Calculated properties

Formula  Symmetry  Case  Method  Remark  Surface energy [J m-2]
half-Heusler YPdSb  -  (210) surface  DFT (r2SCAN)  -  1.26
As16S17  P2  (10-3) surface  r2SCAN+rVV10  -  0.17
orthorhombic strontium hydride  -  (100) surface  DFT (r2SCAN)  -  0.53
C14 TiZn2  -  (10-12) surface  DFT (r2SCAN)  -  1.84
CaAuAs  P63/mmc  (10-11) surface  r2SCAN+rVV10  -  0.88
CuGa2AsS2  I-4m2  (116) surface  r2SCAN+rVV10  -  0.69
NbAs  I41md  (001) surface  DFT (r2SCAN)  -  2.12
Cd2Si2AsP3  C2  (210) surface  DFT (r2SCAN)  -  0.78
Li4Al3Cr3Sb2O16  Cm  (001) surface  r2SCAN+U  may be polar  1.58
Ti2Ge3  Cmce  (101) surface  DFT (r2SCAN)  -  1.25
Fe2Co  I4/mmm  (001) surface  DFT (r2SCAN)  -  2.85
PtAs2 (platinum diarsenide)  C2/c  (20-1) surface  DFT (r2SCAN)  -  1.16
Ba5Bi2O2  C2/m  (11-1) surface  r2SCAN+rVV10  perhaps lowered by a distortion  0.55
Ag2MgSiSe3S  Cm  (010) surface  DFT (r2SCAN)  -  0.45
Mn5Ga2Si  I4/mmm  (114) surface  DFT (r2SCAN)  -  1.40
PaZn3  P63/mmc  (20-21) surface  DFT (r2SCAN)  -  1.46
TiVO3  R3c  (10-14) surface  DFT (r2SCAN)  may be polar  1.71
calcite-type InBO3  R-3c  (10-17) surface  DFT (r2SCAN)  -  1.20
Fe8Pt  I4/mmm  (105) surface  DFT (r2SCAN)  -  2.34
Sm4InSe2  Cmcm  (130) surface  r2SCAN+rVV10  -  0.89
Ta4BeB3  Amm2  (211) surface  DFT (r2SCAN)  -  3.48
Cu6I5Br  Cm  (010) surface  r2SCAN+rVV10  -  0.25
ZrNbCu  P4/nmm  (110) surface  DFT (r2SCAN)  -  1.83
RbScO2  P63/mmc  (10-12) surface  DFT (r2SCAN)  -  0.71
C6F8  P21/c  (111) surface  r2SCAN+D4  -  0.09
CsCl-type TiOs  -  (221) surface  DFT (r2SCAN)  -  3.47
P2Br4 (diphosphorus tetrabromide)  P-1  (012) surface  r2SCAN+D4  -  0.10
Y12Ni6Pb  Im-3  (301) surface, nonmagnetic calculation  DFT (PBEsol)  -  1.33
Zr3TiN4  R-3m  (01-15) surface  DFT (r2SCAN)  -  1.89
Ba6ZrS8  Fm-3m  (311) surface  DFT (r2SCAN)  -  0.61
Y2GaSn  P21/m  (111) surface  DFT (r2SCAN)  -  1.01
Dy4CoCd  F-43m  (331) surface, nonmagnetic calculation  DFT (r2SCAN)  -  1.20